First-principles data

Within r2SCAN+rVV10, AgCu2NbSe4 in P-42m (at 300 K) is found to have a third-order anharmonic force in classically sampled thermal configurations as a percent of the harmonic force of 20, a percent 4-phonon contribution to τ⁻¹ of heat-carrying phonons of 17 and a tunnelling contribution as a percentage of thermal conductivity of 1.

Ga3Os in P4_2/mnm (at 300 K) was studied in r2SCAN, where its third-order anharmonic force in classically sampled thermal configurations as a percent of the harmonic force equals 14, its percent 4-phonon contribution to τ⁻¹ of heat-carrying phonons equals 5 and its tunnelling contribution as a percentage of thermal conductivity equals 3.

Bi4STe5 in Cm (at 300 K) was studied in r2SCAN+rVV10, where its third-order anharmonic force in classically sampled thermal configurations as a percent of the harmonic force equals 21, its percent 4-phonon contribution to τ⁻¹ of heat-carrying phonons equals 9 and its tunnelling contribution as a percentage of thermal conductivity equals 12.

MgNiO2 in I41/amd (at 300 K) was studied in r2SCAN+U, where its third-order anharmonic force in classically sampled thermal configurations as a percent of the harmonic force equals 15, its percent 4-phonon contribution to τ⁻¹ of heat-carrying phonons equals 6 and its tunnelling contribution as a percentage of thermal conductivity equals 1.

Li3Ga(BO3)2 in P-1 (at 600 K) was studied in r2SCAN, where its third-order anharmonic force in classically sampled thermal configurations as a percent of the harmonic force equals 22, its percent 4-phonon contribution to τ⁻¹ of heat-carrying phonons equals 18 and its tunnelling contribution as a percentage of thermal conductivity equals 27.

Sc3RhO6 in R-3 (at 600 K) was studied in r2SCAN, where its third-order anharmonic force in classically sampled thermal configurations as a percent of the harmonic force equals 21, its percent 4-phonon contribution to τ⁻¹ of heat-carrying phonons equals 5 and its tunnelling contribution as a percentage of thermal conductivity equals 12.

Within r2SCAN+rVV10, AgGeInTe4 in I-4 (at 600 K) is found to have a third-order anharmonic force in classically sampled thermal configurations as a percent of the harmonic force of 29, a percent 4-phonon contribution to τ⁻¹ of heat-carrying phonons of 19 and a tunnelling contribution as a percentage of thermal conductivity of 7.

Within r2SCAN, InRhF6 in R-3 (at 300 K) is found to have a third-order anharmonic force in classically sampled thermal configurations as a percent of the harmonic force of 18, a percent 4-phonon contribution to τ⁻¹ of heat-carrying phonons of 10 and a tunnelling contribution as a percentage of thermal conductivity of 4.

As4Sr5 in Cmce (at 600 K) was studied in r2SCAN+rVV10, where its third-order anharmonic force in classically sampled thermal configurations as a percent of the harmonic force equals 28, its percent 4-phonon contribution to τ⁻¹ of heat-carrying phonons equals 11 and its tunnelling contribution as a percentage of thermal conductivity equals 29.

MgMnCr4Se8 in F-43m (at 600 K) was studied in r2SCAN, where its third-order anharmonic force in classically sampled thermal configurations as a percent of the harmonic force equals 24, its percent 4-phonon contribution to τ⁻¹ of heat-carrying phonons equals 9 and its tunnelling contribution as a percentage of thermal conductivity equals 4.

Within r2SCAN, 4M-FSeY (at 300 K) is found to have a third-order anharmonic force in classically sampled thermal configurations as a percent of the harmonic force of 17, a percent 4-phonon contribution to τ⁻¹ of heat-carrying phonons of 12 and a tunnelling contribution as a percentage of thermal conductivity of 15.

CaFS in Cmce (at 300 K) was studied in r2SCAN, where its third-order anharmonic force in classically sampled thermal configurations as a percent of the harmonic force equals 20, its percent 4-phonon contribution to τ⁻¹ of heat-carrying phonons equals 10 and its tunnelling contribution as a percentage of thermal conductivity equals 12.

Br10PdY6 in P-1 (at 600 K) was studied in r2SCAN+rVV10, where its third-order anharmonic force in classically sampled thermal configurations as a percent of the harmonic force equals 29, its percent 4-phonon contribution to τ⁻¹ of heat-carrying phonons equals 22 and its tunnelling contribution as a percentage of thermal conductivity equals 34.

Ba3S6ScY in R-3c (at 600 K) was studied in r2SCAN+rVV10, where its third-order anharmonic force in classically sampled thermal configurations as a percent of the harmonic force equals 23, its percent 4-phonon contribution to τ⁻¹ of heat-carrying phonons equals 10 and its tunnelling contribution as a percentage of thermal conductivity equals 22.

FeSiW in F-43m (at 300 K) was studied in r2SCAN, where its third-order anharmonic force in classically sampled thermal configurations as a percent of the harmonic force equals 9, its percent 4-phonon contribution to τ⁻¹ of heat-carrying phonons equals 1 and its tunnelling contribution as a percentage of thermal conductivity equals 0.00.

Ba2P2Zn in Ibam (at 300 K) was studied in r2SCAN+rVV10, where its third-order anharmonic force in classically sampled thermal configurations as a percent of the harmonic force equals 21, its percent 4-phonon contribution to τ⁻¹ of heat-carrying phonons equals 6 and its tunnelling contribution as a percentage of thermal conductivity equals 6.